Calculated properties

## tetragonal CuAl6 [I4/mmm], (001) plane strained biaxially by -0.75%
DFT (PBEsol) results
calculated band gap: 0.00 eV

## monoclinic Sn2SeSO10 [C2], under 6 GPa
DD-r²SCANH results
calculated band gap: 6.26 eV

## rhombohedral MoAu3 [R-3m]
HSEsol results
calculated band gap: 0.00 eV

## monoclinic Au2AgCu2Sn2 [C2/m], same cell size and shape as Au2AgCu2Ga2
r2SCAN meta-GGA results
calculated band gap: 0.00 eV

## tetragonal MnNi3Co3Pt [P4mm]
DFT (PBEsol) results
calculated band gap: 0.00 eV

## Sc4NiIn3 [P4/mmm], spins ferromagnetic
DFT-LDA results
calculated band gap: 0.00 eV

## tetragonal Ca2Ir3As4 [P4mm], +0.75% uniaxial deformation along [001]
r2SCAN meta-GGA results
calculated band gap: 0.00 eV

## rhombohedral Y2ScAlO6 [R-3], -0.8% uniaxial deformation along [0001]
PBE0 results
calculated band gap: 6.86 eV

## tetragonal Ti2TaNbCo12 [P4/mmm], +1.6% uniaxial deformation along [100]
HSE06 hybrid DFT results
calculated band gap: 0.00 eV

## C4H6N6O3 [C2/c], +1.2% biaxial strain in the (001) plane
HSE06+D3 results
calculated band gap: 3.54 eV

## Si2H12B2N2 [P21/c]
GW (G0W0@r²SCAN) results
calculated band gap: 6.79 eV

## Cd4Hg2SeTe5 [Cm]
HSE06 hybrid DFT results
calculated band gap: 0.82 eV